First-principles data

Task: estimate the DFT-HSE06 result for an Al-for-Zn substitution adjacent to a Zn monovacancy (Al_{Zn}–V_{Zn}) in InGaZnO4 in No. 10 (ordered cation distribution, stable (not metastable) configuration for each charge state) (remark: not checked against measurements).
Answer: lowest principal value of the elastic dipole (positive if it expands the crystal) (charge -1, Fermi level at the valence band top) -9.6 eV, middle principal value of the elastic dipole (positive if it expands the crystal) (charge -1, Fermi level at the valence band top) -5.9 eV and highest principal value of the elastic dipole (positive if it expands the crystal) (charge -1, Fermi level at the valence band top) -5.0 eV

Q: What does DFT (LDA) give for anatase TiO2 with 1 Pb for Ti and 2 interstitial H in 8 formula units (lowest arrangement found, stress-free, space group P2, the ideal anatase cell's axes a ≤ b) (remark: the same calculation in r2SCAN+rVV10 missed its lab check)?
A: The soft-mode frequency along a is 282 cm-1, the soft-mode frequency along b is 282 cm-1, the soft-mode frequency along c is 261 cm-1, the soft-mode share of the ionic permittivity along a is 0.10, the soft-mode share of the ionic permittivity along b is 0.10 and the soft-mode share of the ionic permittivity along c is 0.17.

Q: What does ωB97X-D3(BJ) give for the gas-phase oxidative addition Pt(CH3)2 + CH4 → PtH(CH3)3 (remark: a species has a lower, rearranged form)?
A: The C-H distance (broken bond, in the product) is 3.75 Å, the C-H Mayer bond order (broken bond, in the product) is 0.15, the Pt-C distance (new bond in the product) is 2.11 Å, the Pt-C Mayer bond order (new bond in the product) is 0.76, the Pt-H distance (new bond in the product) is 1.64 Å and the Pt-H Mayer bond order (new bond in the product) is 0.82.

Q: What does r2SCAN+rVV10//rev-vdW-DF2 give for the reaction ZrCp2* + H* → Zr(Cp)* + CpH* on Si-terminated ZrSi2(021) (axes c < a < b) (remark: this method puts whole depositions too far uphill)?
A: The reaction energy (each species adsorbed separately) is -0.20 eV.

Q: What does r2SCAN ΔSCF on r2SCAN+rVV10 geometries give for a surface W atom (bonded to 10 W, and to Cl and Mo of the adsorbate; 0.1 Å above the adsorbate-free surface's top heavy atom; one of 2 alike) beside reacted MoOCl4 (split into Cl2Mo (on W), O (on W) and 2 × Cl (on W)) on pristine W(110) (0.88 nm⁻² coverage) (remark: its lab check passed, but had no case like this; other products may be lower)?
A: The core-level W 4f7/2 binding energy (from the Fermi level, calibrated to one measured line) is 31.48 eV, the core-level W 4f7/2 binding-energy shift (relative to the substrate's own line) is 0.09 eV, the initial-state part of the W 4f7/2 shift (relative to the substrate's own line) is 0.24 eV and the final-state (screening) part of the W 4f7/2 shift (relative to the substrate's own line) is -0.15 eV.

Q: What does RPBE//rev-vdW-DF2 give for the reaction cyclo[C(CCH2)CHCH(O)CHCHCH]* → cyclo[C(CCH)CHCH(O)CHCHCH]* + H* on Mo(111)?
A: The activation barrier from the adsorbed reactant is 0.54 eV.

Task: estimate the DFT-HSE06 result for F in an interstitial position (F_{i}) in baddeleyite-type HfO2 (μ_i = μ_i(pure element) for every species) (remark: a lower state may be missing; the guest may have taken a host atom's site; not checked against measurements).
Answer: formation energy with Fermi level at valence band top (charge +1) -1.96 eV

Q: What does DFT-r2SCAN give for an In atom (bonded to 6 O; 3.53 Å from the defect) at an O vacancy holding two H (charge 0; as two H on metals; the missing O was bonded to 1 In and 3 Zn; nearest metals Zn at 1.9 Å, Zn at 2.1 Å, Zn at 2.3 Å, In at 2.6 Å and Zn at 3.1 Å) in amorphous In-Ga-Zn oxide (In:Ga:Zn = 1:1:4) (remark: such values missed their lab check, which had only other elements; a learned potential made the glass)?
A: The quadrupole coupling C_Q of ¹¹⁵In is 95 MHz and the field-gradient asymmetry η is 0.45.

Q: What does transition-state theory on r2SCAN+rVV10 give for tricarbonyl(cycloheptatriene)molybdenum adsorbed on a full inhibitor layer of acetylacetone (enol) (bound by Hacac + NH2* → C5H7O2* + NH3; 3.4 per nm²) on non-crystalline Si3N4 with 4.3 surface NH2 and 4.3 surface NH per square nanometer (1.16 nm² supercell, gas pressure 10 Pa) (remark: not checked against measurements; one patch of a glass that a learned potential made; the slab has a lower form; with estimated vibrations)?
A: The log10 of the equilibrium fractional coverage by the intact molecule, ignoring reactions (250 °C) is -8.6.

Q: What does HSE06 on r2SCAN+rVV10 geometries give for La in place of Hf at the 180° domain wall on (010) in polar orthorhombic (Pca21) HfO2 (with the tetragonal pattern kept and the polar layers in register, at -1% biaxial strain across the polar axis, charge -1, defect at (0, 0, 0) of the non-polar parent's cell, one defect per 53 Å² of wall) (remark: not checked against measurements; uncorrected for its images' field, which can attract the wall)?
A: The size of its energy difference between the two domains is 0.001 eV.

Task: estimate the HSE06-D3(BJ)//r2SCAN+rVV10 with a CCSD(T) cluster correction result for the etch step (*Ge)2GeF2 + H(g) → (*Ge)GeHF2 + *Ge• (H• breaking the Ge-Ge back bond; once the site has reacted with 1 F2) on (100)-(2×1) Si0.5Ge0.5 with one F on each dimer atom (1.22 nm² surface cell) (remark: not checked against measurements; its electronic state is in doubt; one random arrangement of the alloy).
Answer: reaction energy (from the separated reactants to the product) -1.30 eV

Q: What does ωB97M-V/SMD//B3LYP-D4 with no outer waters give for aqueous-phase [Sn(C6H4O2)(OH)2(H2O)2] (octahedral, singlet, ligand bound by 2 phenolic O; ligand, in any protonation state: catecholate)?
A: The Wiberg bond order from Sn to the ligand's phenolic O is 0.51, the Wiberg bond order from Sn to hydroxide is 0.63 and the Wiberg bond order from Sn to water is 0.29.

Q: What does ωB97X-D3(BJ) give for the product complex of the gas-phase reaction Zr(N(CH3)2)4 + SiH3OH → Zr(N(CH3)2)3(OSiH3) + HN(CH3)2 (singlet; second reactant: a molecular model of a lone silanol, in its smallest model; surface modeled: silica)?
A: The H-N distance (bond that the reaction forms) is 1.02 Å and the H-N Mayer bond order (bond that the reaction forms) is 0.94.

Task: estimate the DFT (LDA) result for Sc-doped layered hexagonal GaN (8.33% of cation sites, layers held flat) (epitaxial constraint: wurtzite-phase (0001), biaxial strain +2%, single quasirandom configuration, Ga44Sc4N48) (remark: not checked against measurements).
Answer: energy relative to the wurtzite film 408.8 meV per formula unit

Q: What does r2SCAN+rVV10 give for the reaction SiHCl3(g) → SiHCl2* + Cl* (dissociative adsorption) at the two atoms of one dimer (bare Si and bare Si) on hydrogen-covered Si(001)-(2×1) surface, apart from the reaction site, with one gallium atom directly underneath that site (2.36 nm² surface cell) (remark: this method missed its lab check on barriers)?
A: The activation barrier (from the adsorbed state) is 0.48 eV, the transition-state energy (relative to the separated reactants) is 0.12 eV, the reverse barrier is 1.82 eV and the overall barrier (largest rise from any state to a later one) is 0.48 eV.

Task: estimate the ωB97M-V//PBE0-D3(BJ) result for the gas-phase reaction ReO3(OiPr) → ReO3H + Me2CO (remark: not checked against measurements).
Answer: reaction enthalpy at 298 K 118.3 kJ/mol, Gibbs energy of reaction at 298 K and 1 bar 67 kJ/mol, Gibbs energy of reaction at 500 K and 1 bar 31 kJ/mol and Gibbs energy of reaction at 700 K and 1 bar -5 kJ/mol

Task: estimate the DFT-r2SCAN result for the Σ31 (651)[-111] symmetric tilt grain boundary in diamond-cubic Si (remark: not checked against measurements; may depend on the cell's size).
Answer: grain boundary energy 0.594 J/m² and excess volume per area 0.02 Å

Task: estimate the HISS result for an O vacancy with added 2 F near the interface of amorphous SiO2 on amorphous InGaZnO4 (2.2 Å into the amorphous InGaZnO4 from interface 2) (remark: one site in one model; shallow levels aren't counted).
Answer: stable charge across the gap of amorphous InGaZnO4 0.00 e

Task: estimate the r2SCAN+rVV10 result for O3 adsorbed on germanium (100)-(2×1) with one OH and one H on every dimer, the OH groups lined up on the same side of the row (molecular adsorbate, areal density 0.78 nm⁻²) (remark: at best metastable, as a reacted form is lower in r2SCAN+rVV10; a bond of the surface opens).
Answer: deformation energy of the surface 2.57 eV, deformation energy of the adsorbate 1.34 eV, interaction energy of the deformed adsorbate and surface -5.25 eV, nonlocal dispersion term of the adsorption energy -0.24 eV, zero-point energy change on adsorption 0.03 eV and highest harmonic wavenumber of the adsorbate 887 cm-1

Task: estimate the scalar-relativistic r2SCAN result for an isolated neutral Ru–Ba atom pair (lowest unrestricted SCF solution located).
Answer: net number of unpaired spins (1.6 Å apart) 0.00, net number of unpaired spins (1.8 Å apart) 0.00, net number of unpaired spins (2 Å apart) 0.00 and net number of unpaired spins (2.2 Å apart) 2

Q: What does ωB97M-V//ωB97X-D3(BJ) give for gaseous InH2(NMe3)⁻ (anion of: dihydrido(trimethylamine)indium)?
A: The ground-state spin multiplicity is 1.

Q: What does RPBE on rescaled r2SCAN geometries give for an unsupported Ø 0.44 nm nanowire with [2-1-10] axial orientation, made of Ru in No. 194 (3 atoms in one repeat length)?
A: The largest atomic magnetic moment is 1.01 μB, the lowest atomic magnetic moment (negative if opposed to the largest) is 0.58 μB and the net sum of the atomic magnetic moments (per 3-atom cell) is 2.17 μB.

Task: estimate the HISS result for near-interface oxygen vacancy in a-HfO2/a-In2O3 (in the amorphous In2O3, 6.5 Å away from interface 1) (remark: one site in one model; one charge is only metastable; the glass itself may hold the carrier; the same calculation in HSE06 missed its lab check).
Answer: transition level above valence band of amorphous In2O3 (+1/0) 3.11 eV

Task: estimate the r2SCAN+rVV10 result for AlMe3 adsorbed on α-cristobalite SiO2(101) with 4.9 OCH3 per nm² (coverage 0.61 per nm², intact) (remark: at best metastable, as a reacted form is lower in r2SCAN+rVV10).
Answer: shortest bond from adsorbate Al to surface O 2.01 Å and largest change in Al-C bond length on adsorption 0.027 Å